With rev-vdW-DF2, we obtain for InScBiI (space group P-6m2) a D(E) averaged from about 0.2 eV below to about 0.2 eV above EF of 0.628 states/eV per atom.